## ZnCd3O4 in Pm-3m
optB88-vdW results
average volume per atom: 13 Å^3/atom

## antifluorite magnesium stannide(111) surface, 15.7 Å film
r2SCAN+rVV10 results
EA: 3.0 eV

## ZrPtS2Se2 in Pm
r2SCAN+D3(BJ) results
formation energy: -1.0 eV atom⁻¹

## Mg3ZnO4 in Pm-3m
rigid-ion Morse (force field) results
bulk modulus: 173 GPa

## Sn2ZnO3 in P21/m
PBE+D3(BJ) results
formation energy: -1.2 eV atom⁻¹

## zirconium diphosphide(010) surface in Pnma, 5.2 Å film
PBEsol results
vacuum work function: 4.2 eV

## SnGe3(001) surface in C2/m, 21.4 Å film, hydrogen-capped
vdW-DF results
vacuum work function: 4.4 eV

## YTaCl8 in P2
LDA results
average volume per atom: 25 Å^3/atom

## face-centered cubic gold(111) surface, 7.1 Å film
PBE+D4 results
remark: doubtful
N(E) within ~0.2 eV of EF: 0.309 states/eV per atom

## cobalt, film, in (111) orientation,, about 8 Å thick, with Ru for the outermost Co
PBEsol results
mean distance to the closest neighbouring atom: 2.444 Å
thickness between the outermost atoms: 6.158 Å
dNN between a substituted site and the rest of the film: 2.522 Å

## CdZn2SSe2(010) surface in Cm, 4.1 Å film
PBE results
ionisation energy: 5.9 eV

## GeBiSbTe4 in C2/m, neutral vacant Ge site (Va_Ge) (site 2 of 2), 42-atom cell, from the pure elements
rVV10 results
formation energy E_f: 1.1 eV